crystal & space group & system & method & result \\
\hline
C7H9NO2Se & P1 & - & HSE06+D3(BJ) & theoretical minimum direct band gap 5.157 eV \\
VPO5 & P42/mbc & +2% uniaxial strain along [001] & DD-r2SCANH & theoretical band gap 4.50 eV \\
SrSiS3 & Pm-3m & - & SCAN & density of states N(E) averaged over approximately E$_F$ ± 0.2 eV 0.379 states/eV per atom \\
ordered Mg$_{0.5}$Zn$_{0.5}$Al$_2$O$_4$ & #216 & at 8 gigapascals & DFT-LDA & theoretical band gap 4.82 eV \\